Task: estimate the PBE+D3(BJ) result for the (100) surface of MgSiO3 (C2/m) (15.6 Å film) (remark: doubtful: it includes the strain energy of another functional's geometry).
Answer: surface formation energy 1.37 J m-2

Task: estimate the DFT (PBEsol) result for a fluorine substitutional on oxygen (site 1 of 2) in Mg2SiO4 (dimagnesium silicate) (P-3m1, trigonal) (1 in 24).
Answer: total magnetization of the cell 1 μ_B and max. atomic spin moment ms 0.116 μ_B

Task: estimate the DFT-LDA result for WSiGe (Pmmn, orthorhombic).
Answer: average DOS within approximately ±0.4 eV of the Fermi level 0.220 states/eV per atom

Task: estimate the PBE+D3(BJ) result for a two-dimensional crystal of In4Ga2Se5S (Cm, monoclinic) (1 layer).
Answer: cleaving energy 0.30 J m-2

Task: estimate the rev-vdW-DF2 result for W2GeSi3 (P2/m, monoclinic).
Answer: average DOS within approximately ±0.4 eV of the Fermi level 0.163 states/eV per atom

Q: What does DFT (PBE) give for the (11-20) surface of Na2TaNbO6 (R-3) (8.3 Å film)?
A: The conduction band minimum below the vacuum level is 3.90 eV.

Task: estimate the DFT (PBEsol) result for a zinc substitutional on platinum (site 1 of 3) in Co3Pt2Al (P2/m, monoclinic) (25% Zn).
Answer: average DOS within approximately ±0.4 eV of the Fermi level 1.167 states/eV per atom, spin polarization near EF -64.86 %, total magnetization of the cell 9.133 μ_B and max. atomic spin moment ms 1.511 μ_B

Task: estimate the r2SCAN meta-GGA result for CoPtSi2 (Pmc21, orthorhombic).
Answer: E_f -0.60 eV per atom

Task: estimate the TPSS result for TaP (P-6m2) (under -1.2% of biaxial strain in the (0001) plane).
Answer: average DOS within approximately ±0.4 eV of the Fermi level 0.161 states/eV per atom

Q: What does SCAN give for the (0001) surface of trigonal Te (P3121) (7.9 Å film)?
A: The work function is 4.71 eV.
In the lab, Te (A8, P3121) shows a work function of 4.76 eV (photoelectric).

Q: What does r2SCAN meta-GGA give for a phosphorus substitutional on silicon (site 1 of 4) in GeSi4C4Sn (Cm, monoclinic) (1 in 12)?
A: The cell parameter a is 11.32 Å, the length of lattice vector b is 3.193 Å, the cell parameter along the c axis is 8.374 Å, the average distance from the impurity site to the 3 nearest atoms is 1.848 Å and the atomic volume change ΔΩ/Ω0 is -0.467 %.

Task: estimate the r2SCAN meta-GGA result for a sheet of GaS (R3m) (2 layers).
Answer: ionization potential (IP) 6.24 eV
Measurements on GaS (P63/mmc) find an ionisation energy of 6.5 eV.